Simulation summary

crystal; system; method; remark; forward activation energy [eV]
Si dangling bond backed by two C and one N near the nitrided SiO2/4H-SiC(11-20) interface; 0.6 Å into the 4H-SiC from interface 1, total charge 0, reaction: Si• + HF → Si-F + H; HISS; "one path at one site in one model; not checked against measurements"; 0.93